Simulation summary

According to HSE06@PBE, the trigonal Zn<sub>2</sub>SSe(11-20) surface (space group No. 156) (film 7.9 angstroms in thickness) has a calculated E<sub>gap</sub> of 3.32 eV.
At the GGA-PBE level, trigonal HfSiC<sub>2</sub> (space group No. 156) shows a calculated E<sub>gap</sub> of 1.08 eV.
According to r2SCAN+D3(BJ), a nanosheet of hexagonal WAsBr (space group No. 186) (2-layer) has a calculated E<sub>gap</sub> of 0.00 eV.
According to r²SCAN, the (100) surface of Ti2SeS (space group Imm2) (5.0 Å film) has a calculated E<sub>gap</sub> of 0.00 eV.